DFT results

The (110) surface of Au3Sn2Bi2 (space group C2/m) (8.1 Å film) was studied in HISS, where its work function equals 4.26 eV.
hafnium zirconium titanium nitride (Hf2Zr2TiN5) (space group I4mm, No. 107) was studied in hybrid DFT (HSE06), where its electronic density of states near the Fermi level (within about 0.2 eV) equals 0.303 states/eV per atom.
Within DFT (r2SCAN), the (100) surface plane of titanium rhodium silicide (Ti2RhSi2) (space group P4/mbm, No. 127) (d_slab = 12.2 Å) is found to have a work function of 4.14 eV.
An Ag atom occupying a Cu lattice site in Ca-Ni-Cu compound Ca3Ni4Cu4 (space group I-42m, No. 121) (1 of 12 replaced) was studied in PET-OMat-S (machine-learned potential), where its substitution energy E_sub equals 0.03 eV.
Within hybrid DFT (HSE06), Sc6CN2 (space group C2/m, No. 12) is found to have a theoretical bandgap of 0.00 eV.
scandium indium gallium nitride (Sc2In3Ga3N8) (space group Cm, No. 8) was studied in hybrid DFT (HSE06), where its theoretical maximum bandgap in the neighbourhood of the Fermi energy equals 2.214 eV and its theoretical HOMO-LUMO energy gap ΔEHL equals 2.214 eV.
Within PBEsol+DMFT, neutral interstitial O in lithium ruthenium hydride (Li4RuH6) (space group R-3c, No. 167) (44-atom simulation cell) is found to have a highest long-lived on-site d-electron moment in the paramagnetic (PM) phase of 0.058 μ_B and a largest equal-time local magnetic moment of any d shell of 1.175 μ_B.
The (010) surface plane of Cr-Ru compound CrRu5 (space group Cm, No. 8) (d_slab = 6.7 Å) was studied in PET-OMat-S (machine-learned potential), where its specific surface energy equals 3.02 J/m^2.
Within SevenNet-0 (machine-learned potential), P substituting for Sn (next to 3 Ge and 1 Si) in Sn2Ge7Si7 (space group Pm) (1 in 4) is found to have a substitution energy E_sub of -0.23 eV.
A Nb atom occupying a Ta lattice site in Ta-W compound TaW7 (space group P4/mmm, No. 123) (1 of 4 replaced) was studied in SOGGA, where its electronic density of states near the Fermi level (within about 0.4 eV) equals 0.402 states/eV per atom.
Within MS1, SnNbS2Se2 (space group P-3m1, No. 164) is found to have an electronic density of states near the Fermi level (within about 0.4 eV) of 0.293 states/eV per atom.
A sheet of gold indium telluride (AuInTe2) (space group Pccm, No. 49) (layer count 1) was studied in rVV10, where its VBM depth below vacuum equals 5.62 eV.
europium hydride bromide (space group P4/nmm, No. 129) was studied in DFT (r2SCAN), where its highest spin moment of any atom equals 6.816 μ_B.
Within hybrid DFT (HSE06), tungsten mercury thallium fluoride (WHg2TlF6) (space group Immm, No. 71) is found to have an electronic density of states near the Fermi level (within about 0.2 eV) of 0.553 states/eV per atom.
Within HSEsol, a neutral missing Ba atom (13-fold site) in barium gallium oxide (Ba4GaO) (space group Pmn2_1, No. 31) (24-atom simulation cell) (remark: doubtful: a label or description may not fit the structure that was computed) is found to have an electronic density of states near the Fermi level (within about 0.4 eV) of 0.748 states/eV per atom.
Within DFT (r2SCAN), the Ca-Ga-Au compound Ca12GaAu15 (space group R-3, No. 148) is found to have an electronic density of states near the Fermi level (within about 0.4 eV) of 0.431 states/eV per atom.
Within PBEsol+SOC, ytterbium iron germanide (YbFeGe) (space group C2/m, No. 12) (remark: 4f moments left out) is found to have an electronic density of states near the Fermi level (within about 0.2 eV) of 0.822 states/eV per atom, a highest spin moment of any atom of 1.208 μ_B and a largest orbital moment magnitude on any atom of 0.033 μ_B.
The (11-20) surface of Ru2PtNiAl4 (space group R-3m) (6.3 Å film) was studied in r2SCAN+rVV10, where its work function equals 4.99 eV.
A neutral missing Cu atom in Sc-Cu-Ga compound Sc3Cu2Ga9 (space group Immm, No. 71) (42-atom simulation cell) was studied in DFT-PBEsol, where its electronic density of states near the Fermi level (within about 0.4 eV) equals 0.355 states/eV per atom.
Mo substituting for Mn in Sc2MnGe2 (space group P4/mbm) (1 in 6) was studied in DFT-PBEsol (remark: not the ground state), where its substitution energy E_sub equals 0.11 eV.
Sb substituting for S (site 5 of 5) in W2Mo2S5Se3 (space group Cm) (10% Sb) was studied in r2SCAN+D3(BJ) (remark: doubtful: the moment doesn't fit the electron count, so bands are partly filled on this k-mesh), where its net μ_spin per cell equals 0.864 μ_B and its highest spin moment of any atom equals 0.145 μ_B.
Within DFT-PBEsol, a Co atom occupying an Ir lattice site (next to 2 In and 10 Ir) in Ir-In compound Ir8In (space group I4/mmm, No. 139) (1 of 24 replaced) is found to have an electronic density of states near the Fermi level (within about 0.4 eV) of 1.147 states/eV per atom, a spin polarisation of the electronic states near the Fermi level of -1.53 %, a net μ_spin per cell of 1.547 μ_B and a highest spin moment of any atom of 1.314 μ_B.
Within hybrid DFT (HSE06), the (100) surface plane of sodium platinum selenide (Na2PtSe2) (space group Cmc2_1, No. 36) (d_slab = 3.7 Å) is found to have a theoretical bandgap of 1.85 eV.
The (010) surface of Pb2SnS3 (space group Pmmn) (18.6 Å film) was studied in hybrid DFT (HSE06), where its VBM depth below vacuum equals 4.47 eV.
Within DFT-PBEsol, the (100) surface plane of niobium nickel germanide (Nb2NiGe2) (space group C2/m, No. 12) (d_slab = 8.6 Å) is found to have an electronic density of states near the Fermi level (within about 0.2 eV) of 0.599 states/eV per atom.
Within r2SCAN+SOC, barium copper hafnium selenide (BaCu2HfSe4) (space group I222, No. 23) is found to have a theoretical bandgap of 1.48 eV.
Within DFT-PBEsol, a Ge atom occupying a P lattice site (site 1 of 2) in SnPSe3 (space group Pc, No. 7) (1 of 8 replaced) is found to have an a of 6.810 angstrom, a b-axis lattice constant of 7.654 angstrom, a cell length c of 11.53 angstrom, a ⟨d⟩ from the doped site to its 4 NNs of 2.345 angstrom and a volume change per atom of -0.252 %.
Within PBEsol+D3(BJ), the Ga3NP2(100) surface (space group I-4m2, No. 119) (d_slab = 3.6 Å) is found to have a specific surface energy of 0.95 J/m^2.
TiV3In2 (space group Amm2) was studied in PET-OMat-S (machine-learned potential), where its formation energy equals 0.04 eV atom⁻¹.
the Zr-Ir-Rh-Al compound Zr3Ir2RhAl3 (space group P31m, No. 157) was studied in DFT (r2SCAN), where its a equals 7.068 angstrom and its cell length c equals 3.593 angstrom.
A neutral Ti-on-W antisite in W2TiMoTe8 (space group P-6m2) (36-atom cell, from the pure elements) was studied in BEEF-vdW (remark: doubtful: it includes the strain energy of another functional's geometry), where its energy of formation equals -1.14 eV.
A neutral missing In atom in ordered In0.5Ga0.5F3 (space group P-31c, No. 163) (48-atom simulation cell) was studied in r2SCAN+D3(BJ)-ATM, where its net μ_spin per cell equals 3 μ_B and its highest spin moment of any atom equals 0.480 μ_B.